r2SCAN+rVV10 gives the band of the O-H stretch of OH bonded to Si (one mode per cell) at the reacting site before the step O-H* + SiMe3(NMe2) → O-SiMe3* + HNMe2 on Si(100)-(2×1) surface made up of H–Si–Si–OH dimers with all OH groups on one side of the row (computational cell 1.2 nm² in area) (remark: not checked against measurements; this method's intensities are noisy on Si and Ge, and weak ones by twofold or more) an out-of-plane IR intensity per cell of 17 km/mol.
GGA-PBEsol gives the band of the bend of CH bonded to two C and Hf (the 2nd highest in wavenumber of 6 such; one mode per cell) at the reacting site after the step O-H* + O-Hf(C5H5)(NMe2)2* → (O)2Hf(C5H5)(NMe2)* + HNMe2 (earlier: HfCp(NMe2)3 binds at O-H and loses NMe2 as HNMe2) on amorphous SiO2 surface carrying 4.1 × 10¹⁴ OH/cm² (computational cell 1.5 nm² in area) (remark: not checked against measurements; one small patch, and a learned potential made the glass; the product may have lower forms) an out-of-plane IR intensity per cell of 0.1 km/mol.